Task: estimate the DFT-r2SCAN result for Cs2AgBiCl6 double perovskite (Fm-3m) (-0.8% biaxial strain in the (001) plane).
Answer: density 4.215 g/cm³, mean distance to the nearest neighbour 2.903 Å, shortest distance from Cs to its first shell of neighbours 3.793 Å, longest distance from Cs to its first shell of neighbours 3.822 Å and strain normal to the (001) plane 0.684 %